Computed values

formula; symmetry; case; functional; remark; m_h* (G0W0, heaviest direction) [m₀]; assured G0W0 hole DOS effective mass [m₀]; p-type Fermi surface complexity factor N_v*K* from G0W0; assured hole complexity factor (G0W0)
Sr₄Sm₄Ga₃AlO₁₆; No. 2; start: r²SCAN, carriers: both; G0W0 from r2SCAN; without spin-orbit coupling; 17.08; 3.21; 3.1; 2.9